Calculated properties

* TaGa (Cmcm): DFT (r2SCAN) K0 184 GPa
* Ga2PbO4 (Ama2): DFT (r2SCAN) K0 67 GPa
* YTe2 (P4/nmm): r2SCAN+rVV10 K0 65 GPa
* Al5Ni2Zr (I4/mmm): DFT (r2SCAN) K0 131 GPa
* tantalum monoarsenide (I4_1md): DFT (r2SCAN) K0 188 GPa
* chalcopyrite BeSnAs2 (I-42d): r2SCAN+rVV10 K0 70 GPa
* YPdAl4Ge2 (R-3m): DFT (r2SCAN) K0 92 GPa
* Zr2Y3N4 (P-3m1): DFT (r2SCAN) K0 150 GPa